Computed values

According to r²SCAN+rVV10, Pb2(Se2)(SeH)2 (space group P1, triclinic) has a volume of 24.9 Å³ per atom. According to r2SCAN meta-GGA, Ir2MoIn (space group P4/mmm, tetragonal) has a ρλ along the worst axis of 9.69 ×10⁻¹⁶ Ω m².